Simulation summary

With MEAM (force field), we obtain for Mn2CoNi in #123 (remark: doubtful: it relaxed to a cell whose proportions differ from the given one's by over 8%; without LO-TO splitting) a highest Γ-point phonon frequency of 277 cm-1. With PET-OMat-S (machine-learned potential), we obtain for HfNb2CN2 in #71 (remark: without LO-TO splitting) a highest Γ-point phonon frequency of 668 cm-1. Calculations on InGaAsBi in #160 with PET-OMat-S (machine-learned potential) (remark: without LO-TO splitting) yield a highest Γ-point phonon frequency of 222 cm-1. With DFT-PBEsol, we obtain for YSc2N3 in #71 (remark: without LO-TO splitting) a highest Γ-point phonon frequency of 548 cm-1. Calculations on MnPdNiAl in #99 with PET-OMat-S (machine-learned potential) (remark: without LO-TO splitting) yield a highest Γ-point phonon frequency of 305 cm-1. With MACE-MPA-0 (machine-learned potential), we obtain for inverse Heusler Cr2CoAl (remark: without LO-TO splitting) a highest Γ-point phonon frequency of 326 cm-1. With EAM (force field), we obtain for Ta2W2Mo in Fmm2 (remark: without LO-TO splitting) a highest Γ-point phonon frequency of 238 cm-1. With PET-MAD-S 1.6 (machine-learned potential), we obtain for ZrTiGe2Si2 in #22 (remark: without LO-TO splitting) a highest Γ-point phonon frequency of 372 cm-1. With PBE+D3(BJ), we obtain for BiSbSeTe2 in #160 (remark: without LO-TO splitting) a highest Γ-point phonon frequency of 172 cm-1. With SevenNet-0 (machine-learned potential), we obtain for WMo6 in #148 (remark: without LO-TO splitting) a highest Γ-point phonon frequency of 165 cm-1. Calculations on AgCu4Al5 in #8 with EAM (force field) (remark: doubtful: it relaxed to a cell whose proportions differ from the given one's by over 8%; without LO-TO splitting) yield a highest Γ-point phonon frequency of 305 cm-1. Calculations on Cu2Ni3Sn2 in #12 with MACE-MPA-0 (machine-learned potential) (remark: without LO-TO splitting) yield a highest Γ-point phonon frequency of 232 cm-1. Calculations on TaNiAl2 in I-4m2 with PET-OMat-S (machine-learned potential) (remark: without LO-TO splitting) yield a highest Γ-point phonon frequency of 367 cm-1. With PET-OMAD-S (machine-learned potential), we obtain for Zn5S4Se in #8 (remark: without LO-TO splitting) a highest Γ-point phonon frequency of 329 cm-1. Calculations on HfMoCN in #156 with MACE-MPA-0 (machine-learned potential) (remark: without LO-TO splitting) yield a highest Γ-point phonon frequency of 534 cm-1. Calculations on Mg3ZnIn2 in #189 with DFT-r2SCAN (remark: without LO-TO splitting) yield a highest Γ-point phonon frequency of 239 cm-1.